A 2D sheet of ordered W0.5Mo0.5S2 (-0.75% in-plane uniaxial strain perpendicular to the shortest lattice vector) was studied in DFT-PBEsol (remark: doubtful), where its conduction-band effective mass equals 0.44 m₀.
MgCdZn2S4 (P3m1) was studied in revPBE+D3(BJ), where its conduction-band effective mass equals 0.20 m₀.
Na2CuF4 (P2_1/c) was studied in DFT-PBE (remark: doubtful), where its conduction-band effective mass equals 4.86 m₀.
orthorhombic lead chloride (+3.6% biaxial (010) strain at constant perpendicular cell length) was studied in DFT-PBE, where its conduction-band effective mass equals 0.89 m₀.
NaAgCl2 (P-3m1) (-2.25% biaxial strain in the (0001) plane, other dimensions held) was studied in DFT-PBE, where its conduction-band effective mass equals 0.40 m₀.
Within DFT-r2SCAN, a 2D sheet of HfPtSSe3 is found to have a conduction-band effective mass of 0.44 m₀.
berlinite (AlPO4) (P3121) (at 15 GPa) was studied in DFT-PBEsol, where its conduction-band effective mass equals 0.46 m₀.
Within DFT-PBE, GaNO4 (P3221) is found to have a conduction-band effective mass of 0.53 m₀.
Within DFT (LDA), Sr2HfPbO6 (Fm-3m) is found to have a conduction-band effective mass of 0.33 m₀.
Within vdW-DF2, Ba3ZrHf2O9 (P4/mmm) is found to have a conduction-band effective mass of 0.54 m₀.
SnAs2S4 (Pnma) was studied in DFT-PBE, where its conduction-band effective mass equals 0.27 m₀.
Within DFT-PBEsol, ordered Sn0.25Ge0.75S0.25Se0.75 (Pm) is found to have a conduction-band effective mass of 0.31 m₀.
HfZr2O6 (C2) (uniaxial [100] strain of +2.4%) was studied in DFT-PBEsol, where its conduction-band effective mass equals 0.64 m₀.
Ga2YBN4 (P3m1) was studied in optB88-vdW, where its conduction-band effective mass equals 0.53 m₀.
Hf2GeSiO8 (I-4) was studied in DFT-PBE, where its conduction-band effective mass equals 1.32 m₀.
SnZr2GeO8 (P-4m2) was studied in DFT-PBE, where its conduction-band effective mass equals 0.28 m₀.